[r2SCAN] CuAu-I ordered InGaAs2 (P-4m2), Si on In's site next to a vacancy of Ga, In and Ga in alternate (001) planes (the real alloy is mostly random), charge -2: ⟨q_Bader⟩ over 2 In atoms at 5.4 Å from the defect centre = 0.67 e, ⟨q_Bader⟩ over 2 Ga atoms at 5.4 Å from the defect centre = 0.64 e, Bader atomic charge at a single In site (distance to defect centre: 6.1 Å) = 0.68 e
[r2SCAN on r2SCAN+rVV10 geometries] Ru(0001)-(1×1)-H with H in all fcc hollows, In atom (in a molecule with no bond to the surface; bonded to 3 C) of intact adsorbed InMe3, coverage 0.99 per nm² (remark: a charge-transfer final state, so the main line may lie higher): QTAIM charge of In in the presence of the core hole, including the hole's charge = 1.43 e, adsorbate Bader electron gain in the core-hole state (overstates charge transfer) = 0.44
[r2SCAN] bixbyite In2O3, (Mg_{In} + Zn_{In}) complex, charge 0, on the In site with 6 O at 2.13 to 2.23 Å: Bader atomic charge at a single In site (distance to defect centre: 3.0 Å) = 1.92 e, Bader charge of one O atom 3.1 Å from the defect center (lower value of the 2 types at that distance) = -1.27 e, Bader charge of one O atom 3.1 Å from the defect center (higher value of the 2 types at that distance) = -0.78 e, Bader atomic charge at a single O site (distance to defect centre: 3.5 Å) = -1.29 e, Bader atomic charge at a single O site (distance to defect centre: 3.8 Å) = -1.34 e, Bader atomic charge at a single In site (distance to defect centre: 4.3 Å) = 1.94 e
[r2SCAN] interstitially incorporated In in amorphous Zr2Al2O7, charge +1, mean over cells' lowest sites (remark: a learned potential made the glass): Bader charge on the In atom = 0.95 e, net spin magnetization = 0.0 Bohr magnetons
[r2SCAN] TaN (P-62m), In migration by the interstitial mechanism: QTAIM (Bader) net atomic charge of In at the saddle point = 0.25 e, In magnetic moment at the saddle point = 0 Bohr magnetons, V_rel (saddle point) = 25.4 Å3, shortest In-N interatomic distance at the saddle point = 1.99 angstrom, shortest In-Ta interatomic distance at the saddle point = 2.31 angstrom
[r2SCAN] MoN (Pnma), In migration by the interstitial mechanism, axes b < c < a: QTAIM (Bader) net atomic charge of In at the saddle point = 0.96 e, In magnetic moment at the saddle point = 0 Bohr magnetons, V_rel (saddle point) = 28.4 Å3, shortest In-N interatomic distance at the saddle point = 2.01 angstrom, shortest In-Mo interatomic distance at the saddle point = 2.39 angstrom
[r2SCAN] zinc-blende InP (F-43m), P on In's site next to S on P's site, charge +1, atom: In with 1 S at 2.52 Å and 3 P at 2.53 to 2.55 Å, 2.5 Å from the defect: ground-state q_Bader(In) = 0.90 e, shift in the QTAIM atomic charge of In from its value in the defect-free crystal = 0.08 e